Simulation summary

According to r²SCAN-D4//ωB97X-D3(BJ), the gas-phase protolysis TaI5 + PH3 → Ta(PH2)I4 + HI (remark: the same calculation in ωB97M-V missed its lab check on activation energies; the saddle lies below the separated products) has a ΔH‡(298 K) relative to separated reactants on the singlet surface of 62.3 kJ mol⁻¹.